Q: What does DFT (r2SCAN) give for tetragonal LaNi4In6 [No. 121]?
A: The formation energy is -0.4 eV per atom.

Q: What does r²SCAN+U give for triclinic Cs2KNp2O7 [No. 2]?
A: The formation energy is -2.8 eV per atom.